{"formula": "amorphous HfO2 with 6.7 OH per nm²", "case": "surface Hf atom (bonded to 6 O, and to O of the adsorbate; 3.3 Å below the adsorbate-free surface's top heavy atom; one of 2 alike) beside intact adsorbed hexafluoroacetylacetone (enol), coverage 0.84 per nm²", "xc": "PBEsol ΔSCF on r²SCAN+rVV10 geometries", "remark": "its lab check passed, but had no case like this; one small patch, and a learned potential made the glass; its calibration, in a metal, may not carry over; at best metastable, as a reacted form is lower; a bond of the surface opens; less sure for a transition metal in a compound", "EB(Hf 4f7/2) (adsorbate-free surface E_vac = 0, calibrated to one experimental line) [eV]": 20.63}